DFT results

trigonal InGaAlAs₃ (P3m1, trigonal) by LDA -> volume 23.9 Å³ per atom
BO₂N, 2D slab, +1% in-plane uniaxial strain perpendicular to the shortest lattice vector by PBEsol (remark: doubtful) -> electron affinity 7.21 eV
monoclinic PtPdTe₄ (P2₁/c, monoclinic), uniaxial strain ε = -2.4% along [001] by PET-OMAD-S (machine-learned potential) -> volume 23.7 Å³ per atom
KO3Cl (Pnma), +6.75% shear strain between [001] and [100] by PBE -> mean electron effective mass 3.93 electron masses
InGaAl2N4 (I-4) by PET-OMat-S (machine-learned potential) -> volume 12.1 Å³ per atom
indium(III) nitride (InN), uniaxial strain ε = +0.8% along [0001] by PBEsol+D3(BJ) -> energy relative to the unstrained cell 0.494 meV/atom, uniaxial stress, positive in tension 1.411 GPa
rhombohedral ordered Sc₀.₈In₀.₂N (R-3m, rhombohedral) by PET-MAD-S 1.6 (machine-learned potential) -> bulk modulus 197 GPa
trigonal ScAlTe₃ (P3m1, trigonal) by r²SCAN+D3(BJ) -> hole mass (harmonic mean over directions) 0.525 m_e